HSE03 run on Sn2Ge5Pb (space group R3m) finished: theoretical band gap E_g = 0.0 eV
PBEsol run on AlNiCu2 (space group Pmm2), same cell size and shape as IrNiCu2 finished: theoretical band gap E_g = 0.0 eV
LDA run on ordered SrCdSi0.5Ge0.5 (space group P4mm) finished: theoretical band gap E_g = 0.0 eV
r2SCAN run on WMoGeSi3 (space group Cm) finished: theoretical band gap E_g = 0.0 eV
LDA run on WCu (space group P4/mmm), on the lattice of WIr finished: theoretical band gap E_g = 0.0 eV
revM11 run on K3AuO2 (space group Ibam), same cell size and shape as K3AgO2 finished: theoretical band gap E_g = 8.1 eV
r2SCAN run on TmBi2O4Br (space group P4/mmm), (001) plane strained biaxially by -0.75% finished: theoretical band gap E_g = 0.0 eV
HSE06 run on LuMo5 (space group P4/mmm), uniaxially strained by -0.5% along [100] finished: theoretical band gap E_g = 0.0 eV
HISS run on HfPt2S3Se3 (space group P3m1) finished: theoretical band gap E_g = 1.1 eV
HSE12s+SOC run on Au7Rh (space group Fm-3m) finished: theoretical band gap E_g = 0.0 eV
r2SCAN+rVV10 run on Mg3Zn2Cu (space group Cmmm), same cell size and shape as Mg3Au2Cu finished: theoretical band gap E_g = 0.0 eV
HSE06 run on LaSc2Cu (space group P4mm), same cell size and shape as LaY2Cu finished: theoretical band gap E_g = 0.0 eV
HSE06 run on Ag2CdSiSe3Te (space group Cm) finished: theoretical band gap E_g = 1.2 eV
HSE06 run on Ag4Cl3Br (space group I-42m) finished: theoretical band gap E_g = 2.6 eV
HSE06 run on CaZr2Ir2 (space group I4/mmm), +3% biaxial strain in the (001) plane finished: theoretical band gap E_g = 0.0 eV
HSE06 run on Li2TlInI4 (space group P2/m) finished: theoretical band gap E_g = 2.3 eV